Calculated properties

- Ba₃SrNb₂O₉ (space group No. 164), sheared by +4.5% between the [0001] and [11-20] axes: hybrid DFT (HSE06) theoretical Eg 4.41 eV
- Hf₂NbSb (space group No. 40): LAK theoretical Eg 0.00 eV
- FePd₃ (space group No. 59), 90° spin-spiral state: DFT (LDA) theoretical Eg 0.00 eV; vs measured: FePd3 (Pm-3m): band gap 0 eV (a metal, no gap)
- IrAu₃ (space group No. 221): hybrid DFT (HSE06) theoretical Eg 0.00 eV